DFT results

Q: What does HSE give for Cs3AgSi5 (space group Imm2)?
A: The calculated least direct gap is 1.39 eV.

Q: What does HSE give for Tl₂BaCa(PO₄)₂ (space group P3̄m1)?
A: The volume is 15.2 Å³ per atom.